First-principles data

Compound	Case	Method	Remark	Result
bare Mo(110)	Ru atom (bonded to 7 C, and to 4 Mo of the surface) of intact adsorbed (2,4-dimethylpentadienyl)(ethylcyclopentadienyl)ruthenium, coverage 0.89 per nm²	r2SCAN ΔSCF on r2SCAN+rVV10 geometries	its lab check passed, but had no case like this; partly dissociated, with a bond stretched by over 18%; its calibration, in a metal, may not carry over; less sure for a transition metal in a compound	Ru 3d5/2 core-level binding energy (CLBE, Fermi-level reference, aligned to one measured peak) 279.76 eV
bare (110)-oriented tungsten surface	surface W atom (bonded to 10 W, and to N of the adsorbate; level with the adsorbate-free surface's top heavy atom) beside reacted trisilylamine (split into H8NSi3 (on W) and H (on W)), adsorbate coverage of 0.88 per nm²	RPBE ΔSCF on r2SCAN+rVV10 geometries	its lab check passed, but had no case like this; other products may be lower	W 4f7/2 core-level binding energy (CLBE, Fermi-level reference, aligned to one measured peak) 31.31 eV; W 4f7/2 binding energy shift relative to the substrate peak -0.08 eV
gas-phase dissociative electron attachment e⁻ + InCl2(SMe) → InCl(SMe)⁻ + Cl	-	ωB97M-V//ωB97X-D3(BJ)	not checked against measurements	0 K thermochemical threshold energy 0.98 eV
near-interface oxygen vacancy in a-HfO2/a-In2O3	a-In2O3 side, 4.2 Å from interface 2, site with 4 In nearest neighbors	r2SCAN	one site in one model; one charge is only metastable; the defect moves or rebonds away from this site; not converged with the cell's size; a lower structure may be missing; the same calculation in HSE06 missed its lab check	Fermi level above the amorphous In2O3 VBM at which charge states +2 and 0 have equal formation energy 2.73 eV
amorphous Ga2O3	Ga atom (bonded to 4 O at 1.80 to 1.93 Å), defect-free, quenched sample 1	LAK on r2SCAN geometries	such values missed their lab check; a learned potential made the glass	⁷¹Ga C_Q -17.3 MHz
amorphous InGaZnO4 with a low mass density of 5.24 g cm⁻³	In atom (bonded to 4 O; to 5 O without the defect; 2.58 Å from the defect) at an O vacancy (charge +2; the missing O was bonded to 1 In, 1 Ga and 1 Zn; nearest metals In at 2.6 Å, Zn at 2.9 Å and Zn at 3.4 Å)	r2SCAN	not checked against measurements; a learned potential made the glass; includes a lasting rearrangement of the glass; without the cell's charged background, about 0.2 eV higher per unit of positive charge; with the core hole its sign may differ	initial-state ΔBE(In 1s) vs. the In mean in the defect-free film 1.02 eV; initial-state contribution to the In 1s binding energy shift, referenced to the same atom with no defect present 0.59 eV
β-Si3N4(0001) with mixed NH2 (6.0 per nm²) and NH (6.0 per nm²) termination	reaction N-H* + MgCp2 → N-Mg(C5H5)* + CpH (first ligand exchange), in-plane supercell area 1.50 nm²	RPBE//r2SCAN+rVV10	not checked against measurements; includes a rearrangement after desorption	ΔE_des of the gaseous product -1.03 eV
Hf0.5Zr0.5O2/SiO2 on a (001)-oriented silicon substrate	model's only O atom bonded to three Zr in the amorphous Hf0.5Zr0.5O2 in a stack	PBEsol on HSE06 geometries	atoms' shifts narrowly missed their lab check; one small model of the interface; includes this model's interface dipole	initial-state O 1s binding-energy shift (relative to the mean line inside the amorphous SiO2 on the channel's upper face) 0.02 eV